Zn<sub>3</sub>(SO<sub>4</sub>)<sub>2</sub>S (C2) | r²SCAN | ΔH<sub>f</sub> -1.43 eV atom⁻¹
TlCrSe2 (R3m) | r²SCAN | ΔH<sub>f</sub> -0.72 eV atom⁻¹
Cs<sub>2</sub>NaScH<sub>6</sub> (Fm-3m) | r2SCAN+rVV10 | ΔH<sub>f</sub> -0.41 eV atom⁻¹
Pa<sub>2</sub>O<sub>3</sub>N (P-4m2) | GGA-PBE | ΔH<sub>f</sub> -3.16 eV atom⁻¹
KTh2Te6 (I4/mmm) | vdW-DF-cx | ΔH<sub>f</sub> -0.98 eV atom⁻¹
Sc<sub>6</sub>Nb<sub>2</sub>C<sub>5</sub> (R-3m) | r2SCAN+rVV10 | ΔH<sub>f</sub> -0.69 eV atom⁻¹
CaPtH6 (F-43m) | r²SCAN | ΔH<sub>f</sub> -0.48 eV atom⁻¹
Hg<sub>2</sub>O (P2<sub>1</sub>/c) | r²SCAN | ΔH<sub>f</sub> -0.24 eV atom⁻¹
Li<sub>3</sub>MgAu<sub>2</sub>In<sub>2</sub> (P-4m2) | r²SCAN | ΔH<sub>f</sub> -0.52 eV atom⁻¹
LiBa<sub>2</sub>Bi<sub>2</sub>Sb (I4mm) | r2SCAN+rVV10 | ΔH<sub>f</sub> -0.91 eV atom⁻¹
Zr<sub>2</sub>ReAl (F-43m) | r²SCAN | ΔH<sub>f</sub> -0.20 eV atom⁻¹
Na<sub>2</sub>CaGeO<sub>4</sub> (P2<sub>1</sub>2<sub>1</sub>2) | r²SCAN | ΔH<sub>f</sub> -2.20 eV atom⁻¹
ordered AgTe<sub>0.25</sub>S<sub>1.75</sub> (R3) | r²SCAN | ΔH<sub>f</sub> -0.06 eV atom⁻¹
Sr<sub>2</sub>Mg(BO<sub>3</sub>)<sub>2</sub> (C2/m) | r²SCAN | ΔH<sub>f</sub> -3.05 eV atom⁻¹
MgMoO<sub>4</sub> (Cmcm) | DFT-LDA | ΔH<sub>f</sub> -2.56 eV atom⁻¹; vs experiment: MgMoO4 (C2/m): formation enthalpy -1400.1 kJ/mol (298 K)
Ba<sub>2</sub>HfSnO<sub>6</sub> (Fm-3m) | HSE | ΔH<sub>f</sub> -2.87 eV atom⁻¹